Simulation summary

Formula & Space group & Case & Theory & Remark & Result \\
\hline
La$_2$AgSi$_2$ & P4/mbm & neutral B interstitial, supercell size: 30 atoms, reference: pure elements & r2SCAN+SOC & doubtful: it includes the strain energy of another functional's geometry & defect formation enthalpy ΔH$_f$ 0.6 eV \\
Nb$_2$VAu(110) slab & P4/mmm & 9.1 Å slab & r2SCAN+SOC & - & work function Φ 4.4 eV \\
Sc$_2$Ag$_2$C & R$\bar{3}$m & - & HSEsol & - & calculated VBM–CBM gap 0.0 eV \\
TaTi$_2$O$_6$ & P$\bar{3}$1m & - & SevenNet-0 (machine-learned potential) & without LO-TO splitting & ω$_{max}$(Γ) 722 cm^-1 \\